Calculated properties

Na5TaWS8 [No. 81] by DFT-r2SCAN => calculated Eg 1.95 eV
LiHf4Zn2Al17 [No. 65] by DFT-r2SCAN => average volume per atom 16.4 Å³/atom
In20Ti3N24 [P31m] by a learned potential, on a structure that the potential relaxed and DFT didn't => MLIP-relaxed volume (no DFT relaxation) 15.17 Å³/atom, MLFF formation energy E_form of the MLFF-optimised structure without DFT re-optimisation -0.172 eV atom⁻¹, energy relative to competing phases from a machine-learning potential, on a geometry optimized with the potential but not with DFT 90 meV atom⁻¹
Ti2Te3 [R-3] by r2SCAN+rVV10 (remark: the magnetic order is undecided) => highest magnetic moment on any atom 0.81 μB, spontaneous magnetization 0.08 T, absolute spin polarisation at the Fermi level 0.00 %, energetic preference for ferromagnetism over the lowest-lying alternative ordering 3 meV per magnetic atom
thortveitite-type Mn2P2O7 [C2/m], interstitial H by r2SCAN+U => binding energy Eb of one inserted H atom -1.79 eV, ΔV_rel(H_i) 6.2 Å3, change in total magnetic moment of the cell on adding one H atom 1 μB
Nb2FeAl3 [No. 194] by DFT-r2SCAN => current spin polarization (I_maj − I_min)/(I_maj + I_min) 0.00 %, minimum plasma frequency over all directions 2.36 eV, largest plasma energy ħω_p along any direction 2.40 eV, ρλ 28.6 10⁻¹⁶ Ω m², minimum ρλ over the transport axes 28.1 10⁻¹⁶ Ω m², product of bulk resistivity and mean free path along the least favourable axis 29.6 10⁻¹⁶ Ω m²
Ba2V2O7 [C2/m], (021) surface by DFT-r2SCAN => surface energy σ 0.46 J/m²
Bi2Pt2RhTe4 [No. 164] by r2SCAN+rVV10 => incompressibility 59 GPa
Cu3AuI4 [No. 215], (110)-oriented surface by r2SCAN+rVV10 => surface energy σ 0.16 J/m²
Cu2Mg7Ti9N18 [No. 12] by DFT-r2SCAN (remark: the magnetic order is undecided) => magnetic moment 0.06 Bohr magnetons per atom
NaSr5Ca2MnMo7O32 [No. 81] by DFT-HSE06 => calculated Eg 2.40 eV
lithium strontium hexafluoroaluminate (LiSAF) by DFT-r2SCAN => average volume per atom 12.7 Å³/atom